Calculated properties

Formula & Symmetry & System & Theory & EA [eV] \\
\hline
BaInTaO$_5$ & - & slab model of the (110) surface, about 11 Å thick, orientation given in the ordered crystal's axes, with radium in place of the outermost barium & GGA-PBEsol & 2.6 \\
Cd$_2$HgTe$_3$ & - & slab model of the (010) surface, thickness ≈ 14 Å, indexed as {110} in the underlying cubic cell, S substituted for the outermost Te & HSE06 & 4.3 \\
ordered LiBr$_{0.5}$I$_{0.5}$ & Cm & (010) surface plane, d$_{slab}$ = 8.6 Å & r2SCAN+D3(BJ)-ATM & 1.7 \\
BaAu$_2$P$_4$ & Fddd & (100) surface plane, d$_{slab}$ = 4.9 Å & GGA-PBEsol & 3.5 \\